Calculated properties

PBEsol ΔSCF on r2SCAN+rVV10 geometries run on clean (111) surface of rhodium, surface Rh atom (bonded to 9 Rh, and to 2 C of the adsorbate; 0.2 Å above the adsorbate-free surface's top heavy atom) beside intact adsorbed RuCp2, adsorption density 1.01 nm⁻² (remark: its lab check passed, but had no case like this; partly dissociated, with a bond stretched by over 18%; at best metastable, as a reacted form is lower) finished: binding energy of the Rh 3d5/2 photoemission line (zero at the Fermi level, calibrated using one measured line) = 307.11 eV, binding energy offset of the rhodium 3d5/2 photoemission peak from the substrate's own peak = -0.10 eV